DFT results

Calculations on an F atom (bonded to Ta; one of 3 alike) of intact adsorbed TaF5 on clean Rh(111) surface (areal coverage of 1.01 per square nanometer) with r²SCAN+rVV10 yield a bond length F-Ta of 1.87 Å and a height above the adsorbate-free surface's top heavy atom of 2.9 Å.